Calculated properties

rVV10 predicts that C3S8 [P-1] has a ΔEf of 0.08 eV/atom.

DFT-PBEsol gives VWAl [P3m1, no. 156] a ΔEf of -0.12 eV/atom.